compound; symmetry; method; formation energy per atom [eV atom⁻¹]
monoclinic CrAu8Al2; C2/m; r2SCAN meta-GGA; -0.2
orthorhombic KPdPuSe3; Cmcm; r²SCAN+rVV10; -1.3